First-principles data

Sr2Zn3(PO4)2(TeO3)2 in #14, electrons
functional: HSE06 + SOC
max. power factor/τ (T = 300 K): 4.7 ×10¹⁰ W/(m K² s)
max. power factor/τ (T = 600 K): 11 ×10¹⁰ W/(m K² s)
max. power factor/τ (T = 900 K): 14 ×10¹⁰ W/(m K² s)

In2TeO6 in #150
functional: r2SCAN
root-mean-square displacement of In along one axis at 0 K: 0.033 Å
root-mean-square displacement of Te along one axis at 0 K: 0.028 Å
root-mean-square displacement of O along one axis at 0 K: 0.054 Å

Ba2As2O5 in #14
functional: r2SCAN
vibrational contribution to the free energy at 50 K: 50 meV/atom
vibrational contribution to the free energy at 100 K: 47 meV/atom
vibrational contribution to the free energy at 200 K: 31 meV/atom
vibrational contribution to the free energy at 298 K: 6 meV/atom
vibrational contribution to the free energy at 600 K: -110 meV/atom
vibrational contribution to the free energy at 1000 K: -319 meV/atom

C6H12MnN8O4 in #2
functional: r²SCAN+rVV10 and HSE06
frequency of the strongest IR mode: 2149 cm^-1
IIR of the strongest band: 5160 km/mol
total integrated IR intensity: 19358 km/mol
maximum polar LO phonon wavenumber: 3328 cm^-1

Ti6CN2 in #136
functional: r2SCAN
maximum phonon frequency: 688 cm^-1
phonon band center: 362 cm^-1
θD (from mean phonon frequency): 695 K
width of the largest phonon bandgap: 99 cm^-1
phonon zero-point energy EZP: 67.4 meV/atom
cV(298 K): 0.525 J/g·K

AsS2 in C2
functional: r²SCAN+rVV10
formation enthalpy: -0.13 eV/atom

AgZnInSe3 in #8, electrons
functional: r²SCAN + SOC
remark: The undoped crystal's own electrons and holes change the coefficient by 10 μV/K or more up to 10¹⁸ per cm³ at 600 K and up to 10¹⁸ at 900 K, and the second set's often at heavier doping and lower temperature too. Those values hang on the gap, and on giving electrons and holes the same relaxation time. r2SCAN usually makes a gap too narrow. HSE06 gives these bands a gap of 0.93 eV
S (300 K, doping 1e+18 cm⁻³): -189 μV/K
S (300 K, doping 1e+19 cm⁻³): -63 μV/K

CuAsO4 in #12
functional: r²SCAN and r²SCAN+rVV10
maximum polar LO phonon wavenumber: 753 cm^-1

AlSbSe4 in C2/m, at 600 K
functional: r²SCAN+rVV10
remark: metallic, and in good metals electrons carry most of the heat; the lattice part leaves out scattering by electrons, so may be too high
κL along a: 0.69 W/mK
lattice contribution to the b-axis thermal conductivity: 4.6 W/mK
LTC along the c-axis: 4.1 W/mK

Y4MgV3O12 in #2
functional: r²SCAN+U
rms vibrational amplitude of Y in the a direction at 298 K: 0.069 Å
square root of the b-axis mean-square displacement of Y at 298 K: 0.063 Å
root mean square atomic displacement (Y, ∥ c, 298 K): 0.071 Å
rms vibrational amplitude of Mg in the a direction at 298 K: 0.068 Å
square root of the b-axis mean-square displacement of Mg at 298 K: 0.069 Å
root mean square atomic displacement (Mg, ∥ c, 298 K): 0.064 Å

NbRhSi in #62
functional: r²SCAN + SOC
remark: The undoped crystal's own electrons and holes change the coefficient by 10 μV/K or more up to 10²¹ per cm³ at 300 K, up to 10²¹ at 600 K and up to 10²¹ at 900 K, and the second set's often at heavier doping and lower temperature too. Those values hang on the overlap, and on giving electrons and holes the same relaxation time. HSE06 gives these bands no gap
S (undoped, 300 K): 11 μV/K
S (undoped, 600 K): 10 μV/K
S (undoped, 900 K): 6 μV/K

Cs2CeBr4Cl2 in C2/m, at 300 K
functional: r²SCAN+rVV10
κL along a: 0.35 W/mK
lattice contribution to the b-axis thermal conductivity: 0.35 W/mK
LTC along the c-axis: 0.30 W/mK

HoRhGe2 in #71
functional: r2SCAN
phonon energy at which the cumulative resistivity at 77 K reaches 50% of its total: 10 meV

ordered BeSn0.5Si0.5P2 in #82
functional: r2SCAN
remark: signs depend on the cell's orientation
SHG tensor component d14: 27.3 pm/V
SHG tensor component d31: -5.78 pm/V

ScSnNbO6 in #102
functional: r2SCAN
frequency of the strongest IR mode: 328 cm^-1
IIR of the strongest band: 3918 km/mol
total integrated IR intensity: 12922 km/mol
maximum polar LO phonon wavenumber: 785 cm^-1

Ba6AsP3 in R3, holes
functional: r²SCAN + SOC
remark: The undoped crystal's own electrons and holes change the coefficient by 10 μV/K or more up to 10¹⁸ per cm³ at 900 K, and the second set's often at heavier doping and lower temperature too. Those values hang on the gap, and on giving electrons and holes the same relaxation time. r2SCAN usually makes a gap too narrow. HSE06 gives these bands a gap of 1.43 eV
S (300 K, doping 1e+18 cm⁻³): 706 μV/K
S (300 K, doping 1e+19 cm⁻³): 507 μV/K
S (300 K, doping 1e+20 cm⁻³): 310 μV/K
S (300 K, doping 1e+21 cm⁻³): 121 μV/K